DFT results

Calculations on Zn diffusion along the Σ13 (31-40)[0001] symmetric tilt grain boundary in hcp Ru with RPBE (remark: the same calculation in r2SCAN missed its lab check) yield a segregation energy from its most stable site in bulk Ru (negative if bound) of -0.68 eV.